First-principles data

PBEsol on r2SCAN geometries gives Os migration by the vacancy mechanism in Ti2AlN (space group P63/mmc) (on Al's site, paired with a vacancy of Al) (remark: the same calculation in r2SCAN missed its lab check; diffusion in real samples may be far faster) a diffusion activation energy at the equilibrium vacancy concentration, bulk Al reference of 4.17 eV. optB86b-vdW on r2SCAN geometries predicts that vacancy-mediated migration of Ir in titanium silicide (TiSi$_{2}$) (space group No. 70) (starting from an Ir_Si–V_Si pair, whose minimum-energy arrangement puts Ir on the Ti sublattice, a < b < c, rich limits fixed by elemental chemical potentials or vanishing vacancy formation energy, ignoring other compounds) (remark: the same calculation in r2SCAN missed its lab check; diffusion in real samples may be far faster) has an activation energy of diffusion with equilibrium vacancies, Ti-rich of 1.83 eV and an activation energy of diffusion with equilibrium vacancies, Si-rich of 2.65 eV. RPBE on r2SCAN geometries gives Ti migration by the vacancy mechanism in Pd2Si (space group P-62m) (on Pd's site, paired with a vacancy of Pd, rich limits set by the pure elements or spontaneous vacancies, ignoring other compounds) (remark: the same calculation in r2SCAN missed its lab check; diffusion in real samples may be far faster) an activation energy of diffusion with equilibrium vacancies, Pd-rich of 2.64 eV and an activation energy of diffusion with equilibrium vacancies, Si-rich of 1.65 eV. DFT-r2SCAN predicts that vacancy-mediated migration of Os in zirconium carbide (ZrC) (space group No. 225) (substitutional on the Zr site, paired with a Zr vacancy, chemical potentials limited by the elemental phases or spontaneous vacancy formation, competing compounds neglected) (remark: this method missed its lab check; a lower path may be missing; diffusion in real samples may be far faster) has an activation energy of diffusion with equilibrium vacancies, Zr-rich of 10.57 eV and an activation energy of diffusion with equilibrium vacancies, C-rich of 9.42 eV. RPBE on r2SCAN geometries predicts that Y migration by the vacancy mechanism in HfN (space group Fm-3m) (on Hf's site, paired with a vacancy of Hf, rich limits set by the pure elements or spontaneous vacancies, ignoring other compounds) (remark: the same calculation in r2SCAN missed its lab check; diffusion in real samples may be far faster) has an activation energy of diffusion with equilibrium vacancies, Hf-rich of 5.09 eV and an activation energy of diffusion with equilibrium vacancies, N-rich of 4.32 eV. optB86b-vdW on r2SCAN geometries gives vacancy-mediated migration of Be in tantalum carbide (Ta$_{2}$C) (space group No. 164) (substitutional on the Ta site, paired with a Ta vacancy, chemical potentials limited by the elemental phases or spontaneous vacancy formation, competing compounds neglected) (remark: the same calculation in r2SCAN missed its lab check; diffusion in real samples may be far faster) an activation energy of diffusion with equilibrium vacancies, Ta-rich of 7.73 eV and an activation energy of diffusion with equilibrium vacancies, C-rich of 6.74 eV. optB86b-vdW on r2SCAN geometries predicts that vacancy-mediated migration of Sb in nickel silicide (NiSi$_{2}$) (space group No. 225) (substitutional on the Si site, paired with a Si vacancy, chemical potentials limited by the elemental phases or spontaneous vacancy formation, competing compounds neglected) (remark: the same calculation in r2SCAN missed its lab check; an upper bound; diffusion in real samples may be far faster) has an activation energy of diffusion with equilibrium vacancies, Ni-rich of 0.73 eV and an activation energy of diffusion with equilibrium vacancies, Si-rich of 1.22 eV. optB86b-vdW on r2SCAN geometries gives vacancy-mediated migration of La in tantalum nitride (TaN) (space group No. 187) (substitutional on the Ta site, paired with a Ta vacancy, chemical potentials limited by the elemental phases or spontaneous vacancy formation, competing compounds neglected) (remark: the same calculation in r2SCAN missed its lab check; may not be converged with the cell's size; a structure wasn't relaxed in its final electronic state; diffusion in real samples may be far faster) an activation energy of diffusion with equilibrium vacancies, Ta-rich of 6.02 eV and an activation energy of diffusion with equilibrium vacancies, N-rich of 3.35 eV. DFT-r2SCAN gives vacancy-mediated migration of Cr in W (space group No. 223) (substitutional on the W site, paired with V_W) (remark: this method missed its lab check on differences between solutes) a diffusion activation energy at the equilibrium vacancy concentration of 6.62 eV and a diffusion activation energy at constant vacancy concentration of 2.85 eV. DFT-r2SCAN predicts that vacancy-mediated migration of Ir in Ni-Al compound NiAl (space group No. 221) (substitutional on the Ni site, paired with a Ni vacancy, chemical potentials limited by the elemental phases or spontaneous vacancy formation, competing compounds neglected) (remark: this method missed its lab check; diffusion in real samples may be far faster) has an activation energy of diffusion with equilibrium vacancies, Ni-rich of 4.54 eV and an activation energy of diffusion with equilibrium vacancies, Al-rich of 3.48 eV. optB86b-vdW on r2SCAN geometries gives vacancy-mediated migration of Cd in Rh-Al compound RhAl (space group No. 221) (substitutional on the Al site, paired with an Al vacancy, chemical potentials limited by the elemental phases or spontaneous vacancy formation, competing compounds neglected) (remark: the same calculation in r2SCAN missed its lab check; diffusion in real samples may be far faster) an activation energy of diffusion with equilibrium vacancies, Rh-rich of 2.10 eV and an activation energy of diffusion with equilibrium vacancies, Al-rich of 3.83 eV. DFT-r2SCAN gives vacancy-mediated migration of Sb in Sc-Al compound ScAl (space group No. 221) (substitutional on the Al site, paired with an Al vacancy, chemical potentials limited by the elemental phases or spontaneous vacancy formation, competing compounds neglected) (remark: this method missed its lab check; the whole cell distorts, so it may depend on the cell's size; an upper bound; diffusion in real samples may be far faster) an activation energy of diffusion with equilibrium vacancies, Sc-rich of 2.74 eV and an activation energy of diffusion with equilibrium vacancies, Al-rich of 3.72 eV.